Calculated properties

rev-vdW-DF2 predicts that Ta(CH3)(NH3)Cl2 adsorbed on the nitrogen-terminated (10-11) face of epsilon-phase TaN (remark: some starts fell apart, so it may be short-lived) has a C-H bond length within the adsorbate of 1.15 Å. rev-vdW-DF2 gives SiH3CH3 adsorbed on Si-terminated TaSi2(10-12) precovered with 7.9 CH3O per nm² (1.53 nm² cell) (remark: the surface itself rearranges; the layer rearranges into a lower form than its reference; an adsorbed state may be short-lived; it may split as it lands; the layer has a lower arrangement that the search missed; the search may have missed a lower arrangement of the layer; may include a further rebuilding of the surface) a C-H bond length within the adsorbate of 1.10 Å, a C-Si bond length within the adsorbate of 1.88 Å and a longest Si-H bond length within the adsorbate of 1.50 Å.